First-principles data

formula	space group	system	functional	remark	result
Ga3AlB4N4P4	P-6m2, no. 187	under biaxial strain of +3% in the (0001) plane, other dimensions fixed	optB88-vdW	doubtful	hole mass (harmonic mean over directions) 1.185 m_e
CaIn2	P63/mmc	+1.2% biaxial strain in the (0001) plane	r2SCAN	-	calculated band gap 0.00 eV
ScAgCs2Cl6	P-3m1, no. 164	-	PBEsol	-	hole mass (harmonic mean over directions) 5.411 m_e
InSnCuAu	P3m1, no. 156	-	PET-MAD-S 1.6 (machine-learned potential)	-	volume 20.5 Å³/atom